p(2×2)-O/Ir(111) (0.25 ML, fcc hollow), surface Ir atom (bonded to 9 Ir, and to C of the adsorbate; 1.1 Å below the adsorbate-free surface's top heavy atom) beside reacted Co(CO)3(NO) (split into C2CoNO3 (on Ir) and CO (on Ir and O)), adsorption density 0.98 nm⁻² by r2SCAN+rVV10 (remark: other products may be lower) → shortest Ir–Ir bond length 2.67 Å, length of the longest iridium–iridium bond 2.83 Å, surface–adsorbate Ir–C bond length 1.96 Å
clean GaP(001)-2×4 with mixed dimers, reaction Zn(C2H5)2(g) → ZnC2H5* + C2H5* (dissociative adsorption; ZnC2H5 goes to the P atom and C2H5 to the Ga atom) at the two atoms of one dimer (bare Ga and bare P), 2.36 nm² surface cell by r2SCAN+rVV10 (remark: this method missed its lab check on barriers; no saddle was found; the barrier from the intact adsorbed state is unknown) → E_a from the initial state of the path 0.00 eV
Si vacancy near the SiO2/4H-SiC(11-20) interface, d = 0.7 Å into 4H-SiC (interface 2), bonds to 3 C + 1 O by r²SCAN (remark: one site in one model; the defect moves or rebonds away from this site; includes a wider rearrangement of the stack; its rebonding leaves an atom further out short of a bond; the same calculation in HSE06 missed its lab check) → effective correlation energy U (negative for negative-U behavior), charge state -2 2.42 eV
gas-phase dissociative ionization e⁻ + MoCp(OH)2 → Mo(OH)2 + Cp⁺ + 2 e⁻ by CCSD(T)//ωB97X-D3(BJ) (remark: not checked against measurements; a large triples correction; a ground state's spin is unsure) → thermodynamic threshold energy at 0 K 12.06 eV